Computed values

hybrid DFT (HSE06) gives a V_O–La complex (2 La in place of 2 Hf adjacent to the vacancy) near the HfO₂/In₃GaZn₂O₈ interface (both amorphous) (0.1 Å into the amorphous HfO2 from interface 1) (remark: one site in one model; a metastable level; this method missed its lab check) a +2/+1 CTL referenced to the VBM of amorphous In₃GaZn₂O₈ of 1.33 eV and a +1/0 CTL referenced to the VBM of amorphous In₃GaZn₂O₈ of 0.71 eV. TASK gives H_i near the a-Al₂O₃/a-In₃GaZn₂O₈ interface (3.2 Å into the amorphous Al2O3 from interface 1, bonded to 1 O at charge +1, bonded to 2 Al + 1 Zn at charge -1) (remark: one site in one model; one charge is only metastable; the same calculation in HSE06 missed its lab check) a +1/0 CTL referenced to the VBM of amorphous In₃GaZn₂O₈ of 4.86 eV.